According to HISS, H interstitial near the SiO2–Si(110) interface (Δz = 0.2 Å into Si from interface 1, 1 Si bonded in the +1 state, 1 Si in the -1 state) (remark: one site in one model; a metastable level in HSE06; its depth differs with its charge; the same calculation in HSE06 missed its lab check) has an energy of the 0/-1 charge transition level above the valence-band maximum of silicon of 0.94 eV.
According to r2SCAN, a Si dangling bond (backed by two Si and one O) near the interface of HfSiO4 on Si(001) (0.7 Å into the Si from interface 1, the upper (001) face of Si against HfSiO4) (remark: one site in one model; the same calculation in HSE06 failed its lab check) has an energy of the +1/0 charge transition level above the valence-band maximum of silicon of 0.05 eV.